trigonal Ti2MoC2Si in P3m1, gallium dopant on a silicon site (6-fold site), 1 in 8 by DFT-r2SCAN (remark: doubtful: the cells may differ in a second way, such as a distortion that only some of them made, so their differences needn't come from the stated change) -> ⟨d⟩ from the doped site to its 6 NNs 2.716 Å
ilmenite-type lithium metaniobate in R-3, boron dopant on a lithium site, 25% B by DFT-HSE06 (remark: doubtful: the cells may differ in a second way, such as a distortion that only some of them made, so their differences needn't come from the stated change) -> ⟨d⟩ from the doped site to its 6 NNs 2.107 Å, lattice volume change on a per-atom basis 3.466 %
tetragonal Ba2CdH6 in I4/mmm, zinc dopant on a cadmium site, 1 in 5 by DFT-r2SCAN (remark: doubtful: a label or description may not fit the structure that was computed) -> ⟨d⟩ from the doped site to its 6 NNs 1.979 Å
monoclinic Sn3GeS3Se5 in Pm, gallium dopant on a tin site (next to 2 S and 4 Se), 1 in 6 by r2SCAN+D3(BJ) (remark: doubtful: a label or description may not fit the structure that was computed) -> ⟨d⟩ from the doped site to its 6 NNs 2.701 Å
VW4CrN6 in P3m1, Ni substituting for Cr, 1 in 4 by DFT-PBEsol (remark: doubtful: the result may have an error that comes from the set-up or the analysis) -> ⟨d⟩ from the doped site to its 6 NNs 2.166 Å
Ta4AlC3 MAX phase, oxygen dopant on a carbon site (site 2 of 2), 16.7% O by DFT-r2SCAN (remark: doubtful: the cells may differ in a second way, such as a distortion that only some of them made, so their differences needn't come from the stated change) -> ⟨d⟩ from the doped site to its 6 NNs 2.332 Å, lattice volume change on a per-atom basis -0.249 %
rhombohedral BiAlO3 in R3c, phosphorus dopant on an aluminum site, 25% P by DFT-r2SCAN -> ⟨d⟩ from the doped site to its 6 NNs 2.471 Å, lattice volume change on a per-atom basis 17.92 %
BaBiO3 in R3, Se substituting for Bi (site 2 of 2), 1 in 8 by DFT-HSE06 -> ⟨d⟩ from the doped site to its 6 NNs 2.313 Å, lattice volume change on a per-atom basis 3.998 %
rhombohedral Ta7NbC8 in R-3m, chlorine dopant on a carbon site (site 1 of 4), 12.5% Cl by DFT-r2SCAN -> ⟨d⟩ from the doped site to its 6 NNs 2.795 Å, lattice volume change on a per-atom basis 8.176 %